Simulation summary

compound & space group & system & functional & remark & result \\
\hline
simple cubic Ge & Pm-3m & neutral single vacancy (VGe), 32-atom cell & DFT-LDA & - & density of states within about 0.4 eV of the Fermi level 0.464 states/eV per atom \\
Pb$_{7}$Na$_{2}$ & P-3m1 & - & r2SCAN meta-GGA & - & density of states within about 0.4 eV of the Fermi level 0.478 states/eV per atom \\
In$_{3}$AlC$_{2}$O$_{2}$ & P3m1 & - & DFT (PBEsol) & - & density of states within about 0.4 eV of the Fermi level 0.172 states/eV per atom \\
GaCd$_{2}$Na & F-43m & - & DFT (PBE) & doubtful & density of states within about 0.4 eV of the Fermi level 0.337 states/eV per atom \\
W$_{2}$GeSi$_{3}$ & Fdd2 & arsenic incorporated on the silicon sublattice (AsSi) (next to 3 Ge, 2 Si and 5 W), 1 in 12 & DFT-LDA & - & density of states within about 0.4 eV of the Fermi level 0.192 states/eV per atom \\
MnFePdNi2Pt3 & Amm2 & - & DFT (PBEsol) & - & density of states within about 0.4 eV of the Fermi level 0.845 states/eV per atom; spin polarisation near the Fermi level -16.66 %; largest spin moment on one atom 3.625 μB \\
Nb$_{2}$CN & Pmm2 & - & DFT (PBE) & - & density of states within about 0.4 eV of the Fermi level 0.513 states/eV per atom \\
Ti2Pt6Si7Ge & P1 & close pair & r2SCAN meta-GGA & - & density of states within about 0.4 eV of the Fermi level 0.441 states/eV per atom; interaction energy of the pair (negative for attraction) -0.058 eV \\
Al$_{2}$Ti$_{3}$Y$_{3}$C$_{2}$ & P4mm & - & r2SCAN meta-GGA & - & density of states within about 0.4 eV of the Fermi level 0.639 states/eV per atom \\
Ti$_{2}$WHfO$_{8}$ & Cmm2 & bismuth incorporated on the titanium sublattice (BiTi) (site 2 of 2), 1 in 4 & DFT (PBE) & - & density of states within about 0.4 eV of the Fermi level 0.319 states/eV per atom; spin polarisation near the Fermi level 47.41 %; net spin moment of the cell 2.949 μB; largest spin moment on one atom 0.486 μB \\
Cu3AsSe4 & I-42m & - & DFT (PBE) & - & density of states within about 0.4 eV of the Fermi level 0.448 states/eV per atom \\
Ti$_{4}$Ge$_{3}$Si$_{5}$ & C2 & antimony incorporated on the silicon sublattice (SbSi) (next to 3 Ge, 2 Si and 5 Ti), 6.67% Sb & r2SCAN meta-GGA & - & density of states within about 0.4 eV of the Fermi level 0.326 states/eV per atom \\
Al$_{6}$Co & I4/mmm & copper incorporated on the cobalt sublattice (CuCo), 1 in 5 & DFT-LDA & - & density of states within about 0.4 eV of the Fermi level 0.429 states/eV per atom \\
Mo$_{3}$W$_{2}$N$_{5}$ & P-6m2 & neutral vacancy on the molybdenum sublattice (VMo) (site 1 of 2), 40-atom cell & DFT (PBEsol) & - & density of states within about 0.4 eV of the Fermi level 0.487 states/eV per atom \\
Ti$_{5}$CN$_{4}$ & R-3m & oxygen incorporated on the nitrogen sublattice (ON) (site 2 of 2), 25% O & DFT (PBE) & - & density of states within about 0.4 eV of the Fermi level 0.457 states/eV per atom \\
1T-TiSe$_{2}$ & P-3m1 & lanthanum incorporated on the titanium sublattice (LaTi), 1 in 9 & optB88-vdW & - & density of states within about 0.4 eV of the Fermi level 0.296 states/eV per atom \\